First-principles data

Ga2O3 (space group C2/m), β-gallia-type structure, axes b < c < a, β = 104°, in compression along [001], other stresses relaxed by PBEsol (remark: not checked against measurements; in r2SCAN an instability sets in before the peak) -> ideal compressive strength (first maximum of the true stress) 103.1 GPa, compressive engineering strain at peak stress 29 %
C dangling bond (backed by three Si, a C adatom over a second-layer C) with added NH2 near the interface of SiO2 on the polar faces of 4H-SiC, 0.4 Å into the amorphous SiO2 from interface 1, the Si face, (0001), of 4H-SiC against SiO2 by r2SCAN (remark: one site in one model; the site was built around H, so may be tight; a lower structure may be missing; the passivant also bonds to other atoms; the defect moves or rebonds away from this site; not checked against measurements) -> passivation reaction energy (negative if exothermic) exchanging atoms with N2 molecules and H2 molecules (Fermi level at mid-gap of 4H-SiC) -1.56 eV, reaction energy for defect + NH3 → passivated defect + 1/2 H2 (negative if exothermic), Fermi level at midgap of 4H-SiC -0.57 eV
Si–N bond cleavage in Si(CH2SiH3)(OH)2-NHSiH3 (SiCN cluster model) by two HF molecules in aqueous solution, 3 further explicit waters, etchant at 1 mol/L, its parts already together, associative path by PBE0-D3(BJ)/SMD//B3LYP-D4 (remark: this method missed its lab check; the change with temperature is unreliable; ωB97M-V's Si-N barriers are far below those from measured etch rates) -> log10(k_Eyring/s⁻¹) per bond at 80 °C with 1 mol/L pre-associated etchant 4.7
SiH2I2* → SiH2I* + I* on F-precovered, Si-terminated tetragonal MoSi2(112) (14.5 F/nm²), 1.24 nm² cell by RPBE//rev-vdW-DF2 (remark: not checked against measurements; the surface itself rearranges; an adsorbed state may be short-lived; the layer rearranges into a higher form than its reference, and a lower one may exist; the layer has a lower arrangement that the search missed; may include a further rebuilding of the surface) -> reaction energy E_rxn, non-interacting separate adsorbates 1.50 eV
Mg3CdTe4 (space group P-43m), Re on Cd's site, an ordered alloy by HSE06 -> minimum Re–Te interatomic distance in charge state 0 2.77 angstrom, Re off-site displacement, q = 0 0.00 angstrom
AlN(0001) with 0.75 ML OH and 0.25 ML H2O together capping every top Al atom, surface O atom (bonded to 2 H and Al; donating 2 H bonds to O; level with the adsorbate-free surface's top heavy atom; one of 2 alike) beside reacted SiH2Cl2 (split into ClH2Si (on O) and Cl (with no bond to the surface)), coverage 1.00 per nm² by r²SCAN on r²SCAN+rVV10 geometries (remark: the slab has an unscreened polarization field; the surface is metastable, as it has a lower form; other products may be lower) -> ground-state partial charge on O from Bader analysis -1.45 e, Bader charge of O with the core hole (hole charge included) -0.91 e, full span of initial-state O 1s XPS shifts within the set of like atoms (highest − lowest) 0.23 eV
aqueous [Ru(C6H5O7)(H2O)3]⁻, octahedral, singlet, ligand bound by 1 alcohol OH and 2 carboxyl O, protonated at coordinated alcohol O; ligand, in any protonation state: citrate by ωB97M-V/SMD//B3LYP-D4 with no outer waters -> energy of the highest occupied molecular orbital -7.592 eV, lowest unoccupied MO energy (orbital may be spatially diffuse) 0.649 eV, solvation free energy (continuum model) -460.8 kJ mol⁻¹, magnitude of the dipole moment with the center of mass as origin 25.60 D
tetragonal titanium trialuminide (space group I4/mmm), point defect Y_Ti by r2SCAN (remark: not checked against measurements) -> solution energy of Y relative to bulk Y and bulk Ti 1.23 eV
bare β-Si3N4 (10-10) surface, N atom (in C6H17HfN3; bonded to 2 C and Hf; one of 2 alike) of reacted Hf(NMe2)4 (split into C6H17HfN3 (on N and Si), H (on N) and C2H6N (on Si)), coverage 0.76 per nm² by r²SCAN+rVV10 (remark: other products may be lower) -> N–C bond length 1.45 angstrom, N–Hf bond length 2.01 angstrom, height h above the top non-H atom of the adsorbate-free slab 2.3 angstrom
H-terminated Si(111), reaction Si3H8(g) + H* → SiH3* + Si2H6(g) (exchange with a surface group; the molecule's Si atom gives one of its own H atoms to the leaving group, and takes the surface's) at a surface Si atom, 1.15 nm² cell by RPBE//r²SCAN+rVV10 (remark: not checked against measurements; a higher saddle may lie on the way) -> reverse barrier (largest rise from a minimum to a saddle) 1.94 eV
bare W(100) surface, one impact of a neutral 25 eV He atom, incident along the normal, on a line that passes 1.86 Å from W at the top and 1.99 Å from W at the top, slab at 0 K, at the moment of the greatest force on the projectile by RPBE on r²SCAN geometries (remark: not checked against measurements; one trajectory, not a mean) -> E_pot − E_pot(slab at rest, projectile at ∞) 22.91 eV
Si-substituted InAlP2 (P-4m2, 12.5% of the In sublattice, dopant concentration 1.4×10²¹ cm⁻³), ordered alloy, periodic array of neutral dopants, at the undoped r2SCAN lattice, no spin-orbit coupling by r2SCAN (remark: not checked against measurements) -> computed Eg (undoped host) 1.919 eV